Simulation summary

[r²SCAN+D3(BJ)] monoclinic ordered WSSe0.5Te0.5 (#8), 2D sheet, 2L: calculated energy band gap = 0.76 eV
[MACE-MPA-0 (machine-learned potential)] tetragonal Y8AuGe5 (#82), neutral vacant Y site (next to 3 Ge), relative to the pure elements, supercell of 28 atoms: formation enthalpy = 2.50 eV